adsorbed CuI splitting into Cu* and I* on the Al-terminated θ-CuAl2 (001) facet precovered with 3.4 CH3CH(CH2)CH3 per nm², slab cell with a surface area of 1.46 nm² / rev-vdW-DF2 (remark: the surface itself rearranges; DFT didn't follow the whole path) / Cu-I separation at the saddle point for the dissociating bond 2.56 Å / absolute value of the transition-state imaginary frequency, frozen slab 20 cm⁻¹ / q_ads(TS), net Bader charge -0.97 e / zero-point energy correction to the forward activation energy -0.01 eV